With r²SCAN ΔSCF on r²SCAN+rVV10 geometries, we obtain for a surface Ta atom (bonded to 5 N, and to Cl of the adsorbate; 0.6 Å below the adsorbate-free surface's top heavy atom; one of 4 alike) beside reacted SiCl4 (split into Si (on N) and 4 × Cl (on Ta)) on bare cubic TaN(100), distorted (coverage 0.65 per nm²) (remark: its lab check passed, but had no case like this; the thin slab distorts; the surface is metastable, as it has a lower form; the slab is probably too thin, so it may be 0.4 eV off; other products may be lower) a Ta 4f7/2 chemical shift referenced to the substrate's own Ta 4f7/2 line of -0.05 eV, an initial-state Ta 4f7/2 chemical shift referenced to the substrate signal of -0.18 eV and a final-state relaxation term in BE(Ta 4f7/2) − BE(substrate Ta 4f7/2) of 0.13 eV.
Calculations on a Ta atom (in C2H5Cl3Ta; bonded to C and 3 Cl, and to 2 O of the surface) of the adsorbed product of the step O-TaCl4* + BEt3 → O-TaEtCl3* + BEt2Cl (earlier: TaCl5 binds at O-H and loses Cl as HCl) on silanol-terminated SiO$_{2}$ (α-cristobalite, (101) face) with 4.9 single ≡Si–OH sites per nm² (coverage 0.61 per nm²) with r²SCAN ΔSCF on r²SCAN+rVV10 geometries (remark: not checked against measurements; the product may have lower forms; less sure for a transition metal in a compound) yield a Ta 4f7/2 CLS relative to Ta coordinated to 5 Cl in an isolated TaCl$_{5}$ molecule of -1.16 eV, a Ta 4f7/2 initial-state shift vs. Ta bound to 5 Cl in TaCl$_{5}$(g) of -0.50 eV and an electronic relaxation part of the tantalum 4f7/2 XPS shift, referenced to Ta attached to 5 Cl in TaCl$_{5}$ vapour of -0.66 eV.